1. trigonal CrO8RbS2 in No. 147, applied [0001]–[1-100] shear of +2.4%: HSE computed energy band gap 4.96 eV
2. ZB indium monophosphide: GGA-PBEsol hole effective mass (harmonic mean over directions) 0.116 m_e; vs observed: hole mass 0.64 m_e (density-of-states)
3. TiCo4Pt in F-43m: SevenNet-l3i5 (machine-learned potential) frequency of the lowest Γ-point optical mode (negative values denote imaginary frequencies) -89.61 cm^-1
4. cubic Fe13Ge3 in No. 221, -3% strain applied along the [111] axis: GGA-PBEsol volume 10.9 Å3/atom
5. Mn2FeIr2CoGa2 in P-4m2: MACE-MPA-0 (machine-learned potential) elastic modulus C44 126.1 GPa, Poisson's ratio (Hill) 0.323, v_L (polycrystal) 4.947 km s⁻¹, polycrystalline shear wave velocity 2.530 km s⁻¹, θ_D^el 356.6 K
6. Cd4SeSTe2 in I-4: Stillinger-Weber (force field) volume 29.9 Å3/atom
7. monoclinic C2H4Sb4 in No. 14, biaxial ε_∥ = +1%, (010) plane: rVV10 volume 18.7 Å3/atom
8. tetragonal Ag2BeGeO4 in No. 82: r²SCAN volume 11.8 Å3/atom